DFT results

TaPd$_{2}$ (Immm); HISS+SOC; density of states within about 0.2 eV of the Fermi level: 0.454 states/eV per atom; mean Fermi velocity: 6.209 10⁵ m/s
V$_{2}$O$_{3}$ (R$\bar{3}$); DFT-PBEsol; lattice constant a: 4.768 Å; lattice constant c: 14.76 Å
PtPd$_{3}$Te$_{8}$ (C2/m); DFT (LDA); density of states within about 0.4 eV of the Fermi level: 0.470 states/eV per atom
Mg$_{2}$Ru$_{2}$P (P4/mbm); PET-OMAD-S (machine-learned potential); elastic constant C44: 39.88 GPa; Poisson's ratio (Hill average): 0.304; longitudinal speed of sound in a polycrystal: 5.953 km/s; transverse speed of sound in a polycrystal: 3.158 km/s; elastic Debye temperature: 420.8 K